{"compound": "2H-aluminium nitride", "system": "Zr incorporated on the Al sublattice neighboring S incorporated on the N sublattice, charge -1, spin 1/2, about C1 symmetry, nucleus: S with 3 Al at 2.18 to 2.19 Å and 1 Zr at 2.42 Å, part of the defect, 2.42 Å from the atom with the most spin", "method": "hybrid DFT (HSE06)", "remark": "the ground state is unsure; the isotropic part lacks core polarization", "isotropic component of the sulfur-33 hyperfine interaction [MHz]": -10.7, "anisotropic ³³S hyperfine parameter b (A∥ = a + 2b) [MHz]": -0.34}
{"compound": "a-InGaZnO (In:Ga:Zn = 1:3:2)", "system": "O atom (neighbours Ga at 1.86 Å (which has 4 O), Ga at 1.92 Å (4 O), Ga at 1.95 Å (3 O); 2.98 Å from the defect) at an O vacancy (charge 0; the missing O was bonded to 2 Ga and 1 Zn; nearest metals Ga at 1.6 Å, Ga at 1.7 Å, Zn at 1.8 Å, Ga at 3.7 Å and Zn at 3.9 Å), 1 eV broadening, energy scale calibrated to ZnO's measured peak", "method": "LAK with a full core hole on r2SCAN geometries", "remark": "not checked against measurements; a learned potential made the glass", "cross section at the 1st of 3 maxima in the O K-edge NEXAFS spectrum [Mb]": 0.96, "peak absorption cross section at the oxygen K edge (2nd peak out of 3) [Mb]": 1.00, "maximum cross-section of the 3rd of 3 peaks in the O K-edge absorption spectrum [Mb]": 0.39}
{"compound": "elementary step Al(CH₃)ClI* → AlClI* + CH₃* over Al/Cu-terminated η2-CuAl(001) with lattice axes ordered b < c < a", "method": "optB88-vdW//rev-vdW-DF2", "remark": "the same calculation in rev-vdW-DF2 missed its lab check; no saddle was found on the path", "forward barrier on the proposed reaction coordinate, measured from the adsorbed reactant [eV]": 0.55, "maximum energy along the proposed reaction path, relative to the gas-phase reactant [eV]": -1.66}
{"compound": "reaction RhF₆* + Si* → RhF₅* + SiF* on Rh(111) precovered with 9.9 Si per nm²", "system": "1.01 nm² cell", "method": "RPBE//rev-vdW-DF2", "remark": "an adsorbed state may be short-lived; it may split as it lands; the surface itself rearranges; only an estimate, as no saddle converged", "reaction barrier referenced to the separately adsorbed reactants [eV]": 0.48}
{"compound": "ordered Hf₀.₅Zr₀.₅O₂", "space_group": "Pc", "system": "Al incorporated on the Zr sublattice neighboring Al incorporated on the Hf sublattice, polar orthorhombic phase, Hf and Zr in alternate (001) planes, charge -1, spin 1/2, about C1 symmetry, nucleus: O with 2 Hf at 2.00 to 2.19 Å and 1 Zr at 2.14 Å, 2.69 Å from the atom with the most spin", "method": "hybrid DFT (HSE06)", "remark": "this charge is never the stable one", "oxygen-17 hyperfine interaction tensor eigenvalue closest to zero [MHz]": -1.13, "intermediate-magnitude principal value of the ¹⁷O hyperfine tensor [MHz]": -1.29, "principal component of A(¹⁷O) with the largest absolute value [MHz]": -27.2, "core spin-polarisation contribution to A_iso(¹⁷O) [MHz]": 7.13}
{"compound": "AuAl2", "space_group": "Fm-3m", "system": "dissolved Ge, rich limits set by the pure elements or spontaneous vacancies, ignoring other compounds", "method": "DFT (r2SCAN)", "remark": "this method missed its lab check", "Au-rich equilibrium activation enthalpy of diffusion via V_Al, with its most stable site as the zero of energy [eV]": 2.07, "equilibrium activation energy Q for diffusion via Al vacancies in the Al-rich limit, measured from its lowest-energy site [eV]": 3.93}
{"compound": "amorphous In-Ga oxide (In:Ga = 1:2)", "system": "O atom (bonded to 2 In and 1 Ga at 1.89 to 2.02 Å), defect-free, quenched sample 5", "method": "r2SCAN with semicore states", "remark": "such values missed their lab check; a learned potential made the glass", "nuclear quadrupole coupling constant C_Q of ¹⁷O [MHz]": 6.05}
{"compound": "fluorinated wurtzite ZnO(10-10), with 11.9 F per nm²", "system": "B atom (in BCl2; bonded to 2 Cl, and to O of the surface) of reacted BCl3 (split into BCl2 (on O) and Cl (on Zn)), coverage 0.75 per nm²", "method": "r2SCAN ΔSCF on r2SCAN+rVV10 geometries", "remark": "its lab check passed, but had no case like this; the surface is metastable, as it has a lower form; other products may be lower", "EB(B 1s) (adsorbate-free surface E_vac = 0, calibrated to one experimental line) [eV]": 199.52}
{"compound": "monoclinic hafnium dioxide", "space_group": "P2₁/c", "system": "Ta incorporated on the Hf sublattice neighboring Sr incorporated on the Hf sublattice, charge 0, spin 1/2, about C1 symmetry, nucleus: Hf with 7 O at 2.03 to 2.23 Å, 3.09 Å from the atom with the most spin", "method": "r2SCAN on HSE06 geometries", "local spin population from Voronoi analysis [electrons]": -0.004}
{"compound": "In/Cl co-substituted rutile TiO₂ (1 Ti-site In and 1 O-site Cl per 16 f.u.)", "system": "lowest arrangement found, stress-free, space group Cm, the ideal rutile cell's axes a ≤ b, single domain at 0 K and fixed strain", "method": "DFT (PBEsol)", "remark": "the same calculation in r2SCAN+rVV10 missed its lab check; the rutile cell can't hold a distortion that may lower it; a very soft mode makes the permittivity uncertain along one axis; the cell is polar, so this may be a frozen ferroelectric's response; undoped rutile TiO2 comes out much too soft", "lowest principal static dielectric constant": 37.1, "intermediate principal static dielectric constant": 146, "largest principal zero-frequency dielectric constant": 530}
{"compound": "α-cristobalite SiO₂(101) with a single-silanol density of 4.9 nm⁻²", "system": "reaction O-Zr(C5H5)(NMe2)2* + H2 → O-ZrH(C5H5)(NMe2)* + HNMe2 (co-reactant's ligand exchange; following O-H* + ZrCp(NMe2)3 → O-Zr(C5H5)(NMe2)2* + HNMe2; the grafted Zr is bonded to one O of the surface), 1.63 nm² cell", "method": "RPBE//r2SCAN+rVV10", "remark": "r2SCAN+rVV10 missed its lab check on barriers; other bonds change too", "reverse activation energy relative to the adsorbed products [eV]": 0.92}
{"compound": "3C-carborundum", "space_group": "F-43m", "system": "Co incorporated on the C sublattice, charge +2, 1 unpaired electron, Co relaxed off the site, like an interstitial beside a vacancy, no free-carrier scattering, 1e20 defects/cm³", "method": "HSE06 (partly with r2SCAN force constants) + T-matrix and Boltzmann transport", "remark": "the same calculation in r2SCAN missed its lab check on dopants that give free carriers; leaves out scattering by the defect's spin or reorientation; may not be converged in the phonon mesh; from a small supercell, whose images affect the defect strongly; rough, as a distortion around the defect is nearly unstable", "lattice thermal conductivity κL at 300 K in the mass-only approximation for defect scattering [W m⁻¹ K⁻¹]": 277}
{"compound": "cubic Co (cobalt metal)", "space_group": "Fm-3m", "system": "silver impurity atom on the (111) facet, unreconstructed, with the B step (close-packed, with a triangular microfacet), on the vicinal (332) surface with terraces 11.3 Å wide, one Ag per 7.3 Å of step, with Ag in place of a top-layer Co atom in the terrace's middle", "method": "DFT (PBEsol)", "remark": "converged only to about 0.04 eV", "work function change relative to the clean surface [eV]": -0.01}
{"compound": "the aqueous cleavage of the Si-N bond of Si(NH2)2F-NHSiH3 (a cluster model of silicon nitride) by H3PO4", "system": "6 further explicit waters, etchant at 1 mol/L, associative path", "method": "r2SCAN-D4/SMD//B3LYP-D4", "remark": "this method missed its lab check; in ωB97M-V/SMD it lies below a neighboring minimum, so is no barrier from that side", "ΔG‡ of TS5 measured from the separated reactants (H-transfer step, 25 °C) [kJ mol⁻¹]": -74.5}
{"compound": "bare In₀.₅Ga₀.₅As(110) following chlorine adsorption, 5.5 × 10¹⁴ cm⁻² Cl added", "system": "reaction 1/2 Cl2(g) → Cl(surface), 1.46 nm² cell", "method": "rev-vdW-DF2//r2SCAN+rVV10", "remark": "r2SCAN+rVV10 missed its lab check on metals; a rebuilt layer, which a real surface needn't reach; the alloy is an ordered stand-in", "coverage-averaged reaction energy, 0 → this coverage [eV]": -1.77, "ΔEr averaged over the coverage interval starting at 4.1 nm⁻² and ending at this coverage [eV]": -1.90}
{"compound": "GaN(0001) surface with hydrogen adatoms", "system": "reaction B(C2H5)3(g) + H* → B(C2H5)2* + C2H6(g) (exchange with a surface group; the molecule's C atom bonds to the surface group's H atom, and the rest of the molecule stays on the surface) at a surface Ga atom, H on three top atoms in four, 1.05 nm² cell", "method": "HSE06-D3(BJ)//r2SCAN+rVV10", "remark": "not checked against measurements; a lower path may exist", "Ea from the adsorbed state [eV]": 1.68, "energy of the transition state above the separated reactants [eV]": 0.88, "reverse activation energy from the adsorbed products [eV]": 1.27, "effective energy barrier including the desorption step (largest climb from any state to any later state) [eV]": 1.68}
{"compound": "reaction Ru(cymene)(tmm)* → Ru(tmm)* + cymene* on Ru(0001) precovered with 3.8 NH per nm²", "system": "1.59 nm² cell, cymene: p-cymene, tmm: trimethylenemethane", "method": "r2SCAN+rVV10//rev-vdW-DF2", "remark": "the same calculation in rev-vdW-DF2 missed its lab check on clean surfaces' barriers; the path may rise further; only an estimate, as no saddle converged", "forward activation barrier from the adsorbed reactant [eV]": 1.20}
{"compound": "an O vacancy with added 2 H near the interface of orthorhombic HfO2(100) on amorphous SiO2", "system": "0.7 Å into the orthorhombic HfO2 from interface 1", "method": "hybrid DFT (HSE06)", "remark": "one site in one model; a lower state of another sort isn't counted; not checked against measurements", "binding energy (positive if bound) relative to 2 separate atoms of interstitial H 6.1 Å into the orthorhombic HfO2 (Fermi level at mid-gap of orthorhombic HfO2) [eV]": 1.16}
{"compound": "a-InGaZnO (In:Ga:Zn = 2:2:1)", "system": "hydroxyl's O at interstitial H (charge +1)", "method": "r2SCAN with a full core hole", "remark": "such values missed their lab check; a learned potential made the glass; some sites include a lasting rearrangement of the glass", "33-site average of the O K-edge NEXAFS centroid shift with respect to the same atom in the defect-free cell [eV]": 0.93, "O K-edge XAS center-of-mass shift relative to the same atom with no defect (bottom of the range over 33 sites) [eV]": 0.62, "highest value over 33 sites of the oxygen K-edge X-ray absorption centroid shift, referenced to the same atom without the defect [eV]": 1.34, "1σ spread in the O K-edge centroid shift across 33 sites [eV]": 0.18, "per-atom defect-induced shift of the O K-edge centroid, averaged over the 3 O sites coordinated by 2 Ga [eV]": 1.06}
{"compound": "Si(100)-(2×1), with one H on each dimer atom", "system": "band of the skeletal bend at C bonded to three C and Hf (mixed with the motion of the slab's own bonds; the lower in wavenumber of 2 such; 2 modes per cell) at the reacting site after the step Si-H* + Hf(MeCp)2Me(OMe) → Si-Hf(MeCp)2(OMe)* + CH4, 1.2 nm² cell", "method": "DFT (PBEsol)", "remark": "not checked against measurements; the product may have lower forms; less sure, as it couples to atoms that were held; rough, from few k-points", "absolute IR intensity A per cell (E ∥ surface, both directions summed) [km/mol]": 2.5}
{"compound": "perovskite BaZrO3 with 1 Zr for Ba and 1 Ba vacancy in 8 formula units", "system": "lowest arrangement found, stress-free, space group Pmm2, pseudocubic axes a ≤ b ≤ c", "method": "DFT (LDA)", "remark": "not checked against measurements; includes local shifts around the defects", "average Zr polar off-centering along a [Å]": 0.000, "average polar displacement of Zr along b [Å]": 0.000, "polar displacement parallel to c averaged over zirconium sites [Å]": 0.176}
{"compound": "rearranged form of amorphous Al2O3 with OH, then modified (added HF: 7.2 per nm²)", "system": "recoil ejection of AlF2 from the surface, kick along the outward normal to the group AlF2 as a whole, which has 1 Al-O and 2 Al-F bonds to the surface and whose Al lies 1.99 Å below the highest atom, 1.11 nm² cell at 0 K", "method": "DFT (r2SCAN)", "remark": "not checked against measurements; a learned potential made the glass", "single-point removal energy of neutral AlF₂ with no geometry optimization [eV]": 9.59}
{"compound": "Ni(dmap)2 adsorbed on Ni/Si-terminated NiSi(111) precovered with 3.9 CH3 per nm²", "system": "1.54 nm² cell, dmap: 1-dimethylamino-2-propoxide", "method": "rev-vdW-DF2", "remark": "this method missed its lab check on clean surfaces; a bond is so stretched that an adsorbate may be little more than its pieces; an adsorbed state may be short-lived", "shift in adsorption energy vs. the clean surface (positive if weaker) [eV]": 2.07}
{"compound": "α-gallia", "space_group": "R-3c", "system": "vanadium incorporated on the Ga sublattice", "method": "r2SCAN with HSE06 band edges", "remark": "such peaks were too low in GaN; this method missed its lab check on levels", "PL peak position for radiative electron capture by the +2 charge state [eV]": 1.34}
{"compound": "second transition state in the aqueous oxidation of the Si-C bond of Si(OH)F2-CH3 (a cluster model of a low-k organosilicate) by H2SO5", "system": "3 further explicit waters, etchant at 1 mol/L, its parts already together, multistep oxidation; at this point: C-O forms, Si-C breaks, O-O breaks and 2 H transfers", "method": "B3LYP-D4/C-PCM", "Si-C bond distance (bond to the leaving group) [Å]": 2.004, "modulus of the imaginary frequency ωi [cm⁻¹]": 560}
{"compound": "N(CH₃)₂-precovered (2.9 nm⁻²), Al-terminated Al₃Ta(110) with adsorbed Al(C₂H₅)₃", "system": "1.4 nm² cell", "method": "RPBE//rev-vdW-DF2", "remark": "the same calculation in rev-vdW-DF2 missed its lab check on clean surfaces; it may split as it lands; an adsorbed state may be short-lived; it binds differently on the clean surface", "shift in adsorption energy vs. the clean surface (positive if weaker) [eV]": 0.34}
{"compound": "hexagonal V₂AlC (vanadium aluminium carbide)", "space_group": "P6₃/mmc", "system": "Cl interstitial migration, in the fastest direction, within the (001) plane, under 1 bar of Cl2, as if the solution stayed dilute and no compound formed", "method": "r2SCAN + harmonic transition-state theory", "remark": "not checked against measurements; one saddle of the network is mostly a move of host atoms, with an assumed prefactor", "common logarithm of the permeability coefficient in atoms per metre per second at 100 °C": -52.3, "common logarithm of the permeability coefficient in atoms per metre per second at 400 °C": -21.3, "common logarithm of the permeability coefficient in atoms per metre per second at 800 °C": -6.8}
{"compound": "CHCC adsorbed on Ir(100)", "method": "rev-vdW-DF2", "shortest C-Ir distance (adsorbate C, surface Ir) [Å]": 1.97, "longest intra-adsorbate C-C bond length [Å]": 1.37, "carbon–hydrogen bond length in the adsorbate [Å]": 1.09}
{"compound": "interstitial hydrogen in amorphous indium tungsten zinc oxide (In:W:Zn = 3:1:2)", "system": "mean over samples, Fermi level at the conduction band minimum, against ½H2", "method": "HSE06 (relaxed in HSE06)", "remark": "a learned potential made the glass; the activation energy is too high, to judge by measurements on In-Ga-Zn oxides", "formation plus migration energy for long-range diffusion, from the lowest-energy site, charge state +1 [eV]": 0.65}
{"compound": "hexagonal La₂O₃(0001) hydroxylated to 10.0 OH groups/nm²", "system": "C atom (bonded to H and 2 C; one of 5 alike) of intact adsorbed aniline, coverage 0.83 per nm²", "method": "r2SCAN ΔSCF on r2SCAN+rVV10 geometries", "remark": "not checked against measurements; one of several forms of this termination; the surface is metastable, as it has a lower form; a bond of the surface opens; a little less sure, as it converged slowly", "C 1s core-level shift (CLS) vs. C bonded to H and 2 C in gas-phase aniline, averaged over 5 such atoms [eV]": -0.98, "final-state (screening) part of the C 1s shift (relative to C bonded to H and 2 C in gaseous aniline, a mean over 5 such atoms) [eV]": -1.14}
{"compound": "Mg_3 cluster adsorbed on Pt(111)", "system": "lowest flat-lying form", "method": "r2SCAN+rVV10", "remark": "the program warned about an electronic state", "min. d(Mg–Mg), intracluster [Å]": 3.15, "shortest interatomic distance to Pt in the surface [Å]": 2.51, "Q_Bader of the cluster [e]": 3.89, "ms of the cluster (Hirshfeld, net) [Bohr magnetons]": 0.0, "adhesion energy relative to the free cluster frozen in its supported geometry (positive = bound) [eV]": 9.37}
{"compound": "gas-phase insertion reaction of SiF₂ with Pt(CH₃)₂(CO)₂ giving Pt(SiF₂CH₃)(CH₃)(CO)₂", "method": "r2SCAN-D4//ωB97X-D3(BJ)", "remark": "the same calculation in ωB97M-V missed its lab check on activation energies", "singlet TS enthalpy relative to isolated reactants (T = 298 K) [kJ mol⁻¹]": -24.7}